With DFT-HSE06, we obtain for the Si_{Al}–Hf_{Al} complex in theta-aluminum(III) oxide (in its lowest form at each charge) (remark: not checked against measurements) a (-/2-) defect level above the top of the valence band of 6.28 eV, a ∂(ε(-1/-2) − E_VBM)/∂P of 11 meV/GPa and a linear pressure coefficient of E_CBM − ε(-1/-2) of 35 meV/GPa.
Calculations on one additional Sb atom in an sp²-bonded amorphous BN network (mean over cells' lowest sites) with DD-PBE0 on r2SCAN geometries (remark: not checked against measurements; the glass is a bond-switching model; the guest binds to a flaw of the glass in some cells) yield a (2+/+) defect level above the top of the valence band of 1.19 eV and a (+/0) defect level above the top of the valence band of 1.65 eV.
With G0W0 from r2SCAN + r2SCAN+rVV10 relaxation energies, we obtain for the B_{Mg} defect in MgZnSe₂ in P4̄m2, tetragonal (an ordered alloy) (remark: a charge may not be stable; the host's gap may be too narrow; not converged with the cell's size; not checked against measurements) a (+/-) defect level above the top of the valence band of 3.30 eV.
With DD-r2SCAN, we obtain for Rh on Ti's site in rutile TiO2 in P42/mnm (net spin 2 μB at charge +1 and 1 μB at charge 0, in a metastable form at charge +1 and 0) (remark: depends on the cell's size) a (+/0) defect level above the top of the valence band of 0.91 eV and a donor ionization energy (+/0) of 2.57 eV.
Calculations on the Pb_{C} defect in silicon carbodiimide nitride in Aea2, orthorhombic with DFT-HSE06 (remark: spin-orbit coupling matters here, and is left out; the host's gap may be too narrow) yield a (+/0) defect level above the top of the valence band of 1.11 eV, a donor ionization energy (+/0) of 4.67 eV, an acceptor ionization energy (0/-) of 2.64 eV, a (0/-) defect level below the bottom of the conduction band of 3.15 eV, a (-/2-) defect level above the top of the valence band of 3.22 eV and a (-/2-) defect level below the bottom of the conduction band of 2.56 eV.
Calculations on the Rh_{Ga} defect in zinc-blende gallium monoarsenide in F4̄3m, cubic (net spin 1 μB at charge +1 and 2 μB at charge 0) with HISS (remark: the spin is unsure; this method missed its lab check) yield a (+/0) defect level above the top of the valence band of 0.36 eV and a donor ionization energy (+/0) of 1.36 eV.
With DFT-r2SCAN, we obtain for the As_{N} defect in wurtzite aluminium nitride (net spin 2 μB at charge +2 and 1 μB at charge +1) (remark: the spin is unsure; this method missed its lab check) a (2+/+) defect level above the top of the valence band of 0.16 eV and a (2+/+) defect level below the bottom of the conduction band of 4.75 eV.
With r2SCAN with HSE06 band edges, we obtain for P on O's site in tetragonal PbTiO3 in P4mm (on the 2c site with 2 Ti neighbours at a mean 1.97 Å) (remark: an unsure finite-size correction; the host's gap is unsure; this method missed its lab check) a (5+/-) defect level above the top of the valence band of 1.73 eV and a (5+/-) defect level below the bottom of the conduction band of 1.33 eV.
Calculations on S-site Si in free-standing GaS single layer with rev-vdW-DF2 (remark: such values missed their lab check) yield an acceptor ionization energy (0/-) of 1.75 eV, a (0/-) defect level below the bottom of the conduction band of 0.67 eV, a defect level ε(0/-1) with respect to the vacuum level of -4.69 eV, a (-/2-) defect level above the top of the valence band of 2.55 eV, a (-/2-) defect level below the bottom of the conduction band of -0.12 eV and a defect level ε(-1/-2) with respect to the vacuum level of -3.89 eV.
Calculations on the Si_{Te} defect in BiSbTe₃ in P2/m, monoclinic (an ordered alloy, on the 2n site with 1 Sb + 2 Bi neighbours at a mean 3.04 Å) with r2SCAN+rVV10 with HSE06 band edges (remark: an unsure finite-size correction; spin-orbit coupling matters here, and is left out; this method missed its lab check) yield a (0/2-) defect level above the top of the valence band of 0.17 eV and a (0/2-) defect level below the bottom of the conduction band of 0.43 eV.
Calculations on boron-site zinc in cubic AsB (energetically preferred configuration in each charge state) with DFT-HSE06 (remark: not checked against measurements) yield an acceptor ionization energy (0/-) of 0.04 eV, a ∂(ε(0/-1) − E_VBM)/∂P of -1 meV/GPa and a linear pressure coefficient of E_CBM − ε(0/-1) of -6 meV/GPa.
Calculations on the Feᵢ defect in monoclinic hafnium(IV) oxide in P2₁/c, monoclinic (net spin 3 μB at charge +3 and 4 μB at charge +2) with DFT-HSE06 yield a (3+/2+) defect level above the top of the valence band of 1.80 eV and a (3+/2+) defect level below the bottom of the conduction band of 3.92 eV.
Calculations on Ca on Ga's site next to Cd on Ga's site in wurtzite GaN in P63mc (net spin 0 μB at charge 0 and 1 μB at charge -1) with DD-r2SCAN (remark: the spin is unsure; may be a broken-symmetry spin state) yield an acceptor ionization energy (0/-) of 0.68 eV and a (0/-) defect level below the bottom of the conduction band of 3.01 eV.
Calculations on the V_{P}–Mg_{Ga} complex in zinc-blende gallium monophosphide (in its lowest form at each charge) with DFT-r2SCAN (remark: not checked against measurements) yield an acceptor ionization energy (0/-) of 1.12 eV, a ∂(ε(0/-1) − E_VBM)/∂P of -31 meV/GPa and a linear pressure coefficient of E_CBM − ε(0/-1) of 12 meV/GPa.
Calculations on OH on S's site in free-standing monolayer SnS (puckered) with r2SCAN+rVV10 with spin–orbit coupling (remark: an unsure charge correction; such values missed their lab check) yield a (-/2-) defect level above the top of the valence band of 2.54 eV, a (-/2-) defect level below the bottom of the conduction band of -0.76 eV and a defect level ε(-1/-2) with respect to the vacuum level of -2.42 eV.
With dielectric-dependent range-separated hybrid r2SCAN, we obtain for interstitial Ni inside the layer in free-standing monolayer 1T-SnS2 (remark: the same atoms are lower as another defect; a charge between them is left out, and may be lower; such values missed their lab check) a (2+/0) defect level above the top of the valence band of 1.53 eV and a (2+/0) defect level below the bottom of the conduction band of 2.05 eV.
With rev-vdW-DF2, we obtain for Ni_P point defect in unsupported 1L black phosphorus (remark: depends on the cell's size; such values missed their lab check) a (+/0) defect level above the top of the valence band of -0.25 eV, a donor ionization energy (+/0) of 1.03 eV and a defect level ε(+1/0) with respect to the vacuum level of -5.41 eV.
With r2SCAN with HSE06 band edges, we obtain for the Re_{Zr} defect in hafnium zirconate in P1̄, triclinic (an ordered alloy) (remark: spin-orbit coupling matters here, and is left out; less sure for a partly filled d or f shell; the host's gap may be too narrow) a (3+/2+) defect level above the top of the valence band of 1.36 eV, a (3+/2+) defect level below the bottom of the conduction band of 4.01 eV, a (2+/+) defect level above the top of the valence band of 1.90 eV, a (2+/+) defect level below the bottom of the conduction band of 3.48 eV, a (+/0) defect level above the top of the valence band of 3.00 eV and a donor ionization energy (+/0) of 2.38 eV.
Calculations on Y adatom on a freestanding 1T-phase PtSe₂ monolayer with rev-vdW-DF2 (remark: the same atoms are lower as another defect; such values missed their lab check) yield a (+/0) defect level above the top of the valence band of 0.29 eV, a donor ionization energy (+/0) of 1.01 eV, a defect level ε(+1/0) with respect to the vacuum level of -5.57 eV, an acceptor ionization energy (0/-) of 0.98 eV, a (0/-) defect level below the bottom of the conduction band of 0.32 eV and a defect level ε(0/-1) with respect to the vacuum level of -4.88 eV.
Calculations on the Oᵢ–Al_{Ga} complex in indium gallium zinc oxide in P2/m, monoclinic (with its cations ordered, net spin 0 μB at charge +2 and 1 μB at charge +1) with DFT-r2SCAN (remark: one charge would lose its carrier to a band; this method missed its lab check) yield a (2+/+) defect level above the top of the valence band of -0.62 eV and a (2+/+) defect level below the bottom of the conduction band of 2.41 eV.
With DD-RSH-CAM, we obtain for the Re_{Y} defect in trigonal yttrium oxide fluoride (remark: spin-orbit coupling matters here, and is left out; less sure for a partly filled d or f shell; the host's gap may be too wide) a (3+/2+) defect level above the top of the valence band of 2.80 eV, a (3+/2+) defect level below the bottom of the conduction band of 5.73 eV, an acceptor ionization energy (0/-) of 5.35 eV, a (0/-) defect level below the bottom of the conduction band of 3.18 eV, a (-/2-) defect level above the top of the valence band of 6.93 eV and a (-/2-) defect level below the bottom of the conduction band of 1.60 eV.
Calculations on the Tiᵢ defect in zirconium(IV) silicate in I4₁/amd, tetragonal with DFT-HSE06 (remark: a lower state may be missing; less sure for a partly filled d or f shell; a charge may not be stable; the carriers may be the host's own; the host's gap may be too narrow; this method missed its lab check) yield a (-/2-) defect level above the top of the valence band of 6.32 eV and a (-/2-) defect level below the bottom of the conduction band of 0.14 eV.
With DD-r2SCAN, we obtain for the Si_{C} defect in 3C-carborundum in F4̄3m, cubic (net spin 1 μB at charge +1 and 0 μB at charge 0) a (+/0) defect level above the top of the valence band of 0.47 eV and a donor ionization energy (+/0) of 2.14 eV.
Calculations on interstitial Au in rock-salt PbSe in Fm-3m with DD-RSH-CAM + a hydrogenic model with r2SCAN's band mass (remark: a lower state may be missing; spin-orbit coupling matters here, and is left out; less sure for a partly filled d or f shell; this method missed its lab check) yield a (+/0) defect level above the top of the valence band of 0.54 eV and a donor ionization energy (+/0) of 0.00 eV.
With DFT-HSE06, we obtain for Zr on Sc's site next to a vacancy of O in cubic Sc2O3 in Ia-3 (in its lowest form at each charge) (remark: not checked against measurements) an acceptor ionization energy (0/-) of 5.28 eV, a ∂(ε(0/-1) − E_VBM)/∂P of 13 meV/GPa and a linear pressure coefficient of E_CBM − ε(0/-1) of -5 meV/GPa.
With G0W0 from r2SCAN + r2SCAN relaxation energies, we obtain for the Sb_{Mg} defect in MgZn₃Se₄ in P4̄3m, cubic (an ordered alloy) (remark: the host's gap may be too narrow; not converged with the cell's size; not checked against measurements) a (2+/+) defect level above the top of the valence band of 0.75 eV, a (+/0) defect level above the top of the valence band of 2.35 eV and an acceptor ionization energy (0/-) of 2.69 eV.
Calculations on Ga on Mg's site next to interstitial H in MgO in Fm-3m (in its lowest form at each charge) with DD-r2SCAN (remark: the pair may not be bound; not checked against measurements) yield a (2+/0) defect level above the top of the valence band of 5.34 eV, a ∂(ε(+2/0) − E_VBM)/∂P of 19 meV/GPa and a linear pressure coefficient of E_CBM − ε(+2/0) of 46 meV/GPa.
Calculations on Ir on Sn's site in Zn2SnO4 in P4122 with DFT-HSE06 (remark: spin-orbit coupling matters here, and is left out; less sure for a partly filled d or f shell; the host's gap may be too narrow) yield a (2+/+) defect level above the top of the valence band of 0.59 eV, a (2+/+) defect level below the bottom of the conduction band of 2.72 eV, a (+/0) defect level above the top of the valence band of 1.54 eV, a donor ionization energy (+/0) of 1.78 eV, an acceptor ionization energy (0/-) of 2.85 eV and a (0/-) defect level below the bottom of the conduction band of 0.46 eV.
With DFT-HSE06, we obtain for the Fᵢ–Zn_{Si} complex in diamond cubic elemental silicon in Fd3̄m, cubic (in its lowest form at each charge) an acceptor ionization energy (0/-) of 0.45 eV, a ∂(ε(0/-1) − E_VBM)/∂P of 0 meV/GPa and a linear pressure coefficient of E_CBM − ε(0/-1) of -18 meV/GPa.
Calculations on the Cu_{Ta} defect in ferroelectric lithium metatantalate with DD-RSH-CAM (remark: less sure for a partly filled d or f shell; this method missed its lab check) yield a (2+/2-) defect level above the top of the valence band of 2.38 eV, a (2+/2-) defect level below the bottom of the conduction band of 4.16 eV, a (2-/3-) defect level above the top of the valence band of 2.59 eV and a (2-/3-) defect level below the bottom of the conduction band of 3.95 eV.
With DFT-HSE06, we obtain for P on Si's site next to a vacancy of Ge in zinc-blende SiGe in F-43m (an ordered alloy, net spin 1 μB at charge 0 and 0 μB at charge -1) (remark: the same atoms are lower as another defect) an acceptor ionization energy (0/-) of 0.39 eV and a (0/-) defect level below the bottom of the conduction band of 0.70 eV.
With DFT-r2SCAN, we obtain for the V_{Ga}–S_{O} complex in monoclinic gallium sesquioxide (on the Ga site with 4 O neighbours at a mean 1.84 Å and the O site with 3 Ga neighbours at a mean 1.87 Å, net spin 1 μB at charge 0 and 0 μB at charge -1) (remark: the same atoms are lower as another defect; this method missed its lab check) an acceptor ionization energy (0/-) of 2.15 eV and a (0/-) defect level below the bottom of the conduction band of 0.87 eV.